Within HSE06, Ar_i in HfZrO4 (HZO) in Cmmm (remark: the guest may have taken a host atom's site; this charge state isn't settled) is found to have a distance from the Ar atom to its nearest neighbour, Hf (charge +2) of 2.52 Å.